Computed values

Q: What does HSE06@PBE give for HfZrO4 in P21/m?
A: The calculated smallest direct gap is 6.374 eV.

Task: estimate the rev-vdW-DF2 result for monoclinic HfSnO4 in P2_1/m (remark: doubtful).
Answer: hole mass (harmonic mean over directions) 2.119 m_e

Q: What does GFN1-xTB (tight binding) give for monoclinic W2SSe3 in C2/m?
A: The volume is 18.4 Å³ per atom.

Task: estimate the DFT (PBE) result for Sr2TiRuO6 in P4/mmm (at 2 GPa).
Answer: lattice constant a 3.913 Å, lattice constant c 7.908 Å, density 5.762 g/cm³, mean distance to the nearest neighbour 2.112 Å, shortest distance from Sr to its first shell of neighbours 2.754 Å and longest distance from Sr to its first shell of neighbours 2.809 Å